LaMoPO [P4/nmm] was studied in r2SCAN meta-GGA, where its lightness in the CIE L*a*b* color space equals 73, its CIE 1976 a* coordinate equals -2, its b* (CIELAB color) equals 4 and its CIELAB chroma C* equals 4.